Simulation summary

When triclinic La3TiO6 (lanthanum titanium oxide) (P1) is calculated with r2SCAN+U, the mean atomic volume is 14.4 A^3/atom.

When triclinic NbGe5 (niobium germanide) (P-1) is calculated with DFT-r2SCAN, the ΔHf is -0.06 eV/atom.

When trigonal Sc3TiMnP5 (scandium titanium manganese phosphide) (P3m1) is calculated with r2SCAN+rVV10, the mean atomic volume is 17.2 A^3/atom.

When cubic GeV4S8 (F-43m) is calculated with DFT-r2SCAN (remark: the magnetic order is undecided), the maximum local magnetic moment is 1.38 Bohr magnetons and the magnetic polarization J is 0.00 T. As measured, it has an ordered moment of 0.5 μB (for V, neutron diffraction).

We ran r2SCAN+rVV10 on BiRuO5 (C2/c) and found that its ΔHf is -0.94 eV/atom.

We ran DFT-r2SCAN on tetragonal W-Au-Bi compound W5AuBi (P4mm) and found that its ΔHf is 0.04 eV/atom.

When orthorhombic molybdenum tribromide (Fddd) is calculated with r2SCAN+U+rVV10, the bulk modulus B0 is 20 GPa.

We ran r2SCAN+U+rVV10 on monoclinic Bi2FeO5 (bismuth iron oxide) (P2_1) and found that its calculated bandgap energy is 0.00 eV.

When Ga3C (C2) is calculated with DFT-r2SCAN, the ΔHf is 0.12 eV/atom.

When tetragonal Mn4Fe3Sb3 (manganese iron antimonide) (I4/mmm) is calculated with r2SCAN+rVV10, the theoretical density is 7.73 g/cm^3, the decomposition energy (negative if stable) is 171 meV/atom, the cohesive energy per atom is 3.68 eV/atom and the total density of states (TDOS) at EF is 0.45 per eV per atom.

When orthorhombic Ba2Sc2Se5 (barium scandium selenide) (Cmc2_1) is calculated with DFT-r2SCAN, the mean atomic volume is 28.6 A^3/atom.

We ran DFT-r2SCAN on monoclinic BaTe2O7 (P2/c) and found that its theoretical density is 5.81 g/cm^3, its decomposition energy (negative if stable) is -12 meV/atom and its cohesive energy per atom is 4.20 eV/atom.

We ran PBEsol+DMFT at 600 K with a fixed double counting, paramagnetic on Fe2Pd4SeS3 (Cm) (double counting: fixed, bands: pbesol, kelvin: 600) and found that its DMFT gap in the paramagnetic phase is 0.0 eV, its m*/m_band (DMFT) is 1.72, its γ_DMFT per f.u. is 17.8 mJ/(mol K²), its largest long-lived local moment along one axis in paramagnetic DMFT is 0.77 Bohr magnetons and its largest unscreened (instantaneous) local moment along one axis within DMFT is 2.00 Bohr magnetons.

When tetragonal Be4P2S (I-4m2) is calculated with r2SCAN+rVV10, the mean atomic volume is 13.4 A^3/atom.

We ran r2SCAN+U on orthorhombic NiAlBO4 (Pnma) and found that its G-modulus is 123 GPa and its Young's modulus is 308 GPa.

We ran r2SCAN+U on Cu3O4 (I41/amd) and found that its maximum local magnetic moment is 0.97 Bohr magnetons, its magnetic polarization J is 0.51 T and its magnetic energy difference ΔE = E_other − EFM (lowest-energy other order) is -26.9 meV per magnetic atom.